Calculated properties

Co6Pd2FeNi (space group Amm2) by HSE06 → electronic density of states near the Fermi level (within about 0.4 eV) 0.339 states/eV per atom, DOS spin polarization near EF -37.60 %, largest single-site spin moment (m_max) 3.388 Bohr magnetons
MgZnSn3O8 (space group Cm), neutral Zn antisite on the Sn site (Zn_Sn) (site 2 of 2), cell size N_atoms = 26 by r2SCAN+D3(BJ) → calculated largest eigenvalue gap in the neighborhood of the Fermi level 2.217 eV, calculated energy gap between occupied and unoccupied states 0.063 eV
CeAl2Ge2 (space group P-3m1), neutral missing Al atom (V_Al), cell size N_atoms = 30 by BEEF-vdW → total spin magnetic moment of the cell 6.472 Bohr magnetons, largest single-site spin moment (m_max) 0.944 Bohr magnetons
ordered InP0.25As0.5Sb0.25 (space group I-42m), (100)-oriented surface, 12.3 Å slab by r2SCAN+D3(BJ) (remark: doubtful) → WF 4.62 eV
TlCrOsO6 (space group P312), (11-20) surface, 5.1 Å film by PET-OMat-S (machine-learned potential) → E_surf 0.18 J/m2
PtNb2S6, neutral missing S atom (V_S) (site 1 of 3) in a sheet, 27-atom supercell, referenced to the pure elements by MS-B86bl (remark: doubtful: it includes the strain energy of another functional's geometry) → formation energy E_f 2.35 eV
Na2MgCoF6 (space group R3) by HSE06 → net spin moment 0.30 μB/atom
MnS (space group Cmc21) by PBEsol → unit cell dimension a 3.813 Å, b 6.411 Å, length of lattice vector c 6.318 Å
ordered Ta0.75Nb0.25Sn2 (space group P422) by PBEsol → bulk modulus B 112 GPa
RuSn2 (space group I4/mcm), In replacing Sn (In_Sn), 1 in every 16 substituted by BEEF-vdW → electronic density of states near the Fermi level (within about 0.4 eV) 0.681 states/eV per atom
AgCu3 (space group Imma) by PET-OMat-S (machine-learned potential) → average volume per atom 13.3 Å3/atom
InAl2P2Sb (space group Imm2) by r²SCAN → hole effective mass mh* harmonically averaged over directions 0.327 mₑ